DFT results

monoclinic Li₂ThGeSe₃S (Pm, #6); PET-MAD-S 1.6 (machine-learned potential) (remark: doubtful: the cell and its end members may not have kept one structure); mixing energy relative to Li₂ThGeSe₄ and Li₂ThGeS₄ in the P2/m structure -5.496 meV per atom